DFT results

Formula	Symmetry	Theory	Result
Sr3In2GeSi	Imm2	DFT (r2SCAN)	shortest In–Si distance 2.66 Å; shortest In–Ge distance 2.70 Å; shortest Sr–Ge distance 3.30 Å; shortest Sr–Si distance 3.34 Å; shortest Sr–In distance 3.37 Å
AgBa2O2Br	R-3m	r2SCAN+rVV10	shortest Ag–O distance 2.02 Å; shortest Ba–O distance 2.55 Å; shortest Ba–Br distance 3.42 Å